DFT results

1. hydroxylated m-HfO$_{2}$($\bar{1}$11) with 2.3 terminal OH, 2.3 bridging OH and 2.3 H$_{2}$O per nm², intact adsorbed MeOH, at a coverage of 0.76/nm²: r2SCAN on r2SCAN+rVV10 geometries shift of the vacuum level by the adsorbate (relative to the adsorbate-free surface) -0.42 eV